a Si vacancy near the SiO2/4H-SiC(1-100) interface (4H-SiC side of interface 1, depth 2.8 Å, site with 4 C neighbors) was studied in HSE06 (remark: one site in one model; this method missed its lab check), where its E_t − E_v (-2/-3), a-SiO2 equals 5.05 eV and its depth of the (-2/-3) defect level below the conduction band edge of amorphous SiO2 equals 2.43 eV.
Within HSE06, interstitial O near the orthorhombic Hf0.5Zr0.5O2(100)/amorphous SiO2 interface (3.0 Å into the orthorhombic Hf0.5Zr0.5O2 from interface 2, bonded to 1 Hf + 2 Zr at charge +1, bonded to 1 Hf + 2 Zr at charge -2) (remark: one site in one model; a metastable level; the defect moves or rebonds away from this site; its depth differs with its charge; this method missed its lab check) is found to have an E_t − E_v (-1/-2), a-SiO2 of 2.15 eV and a depth of the (-1/-2) defect level below the conduction band edge of amorphous SiO2 of 5.32 eV.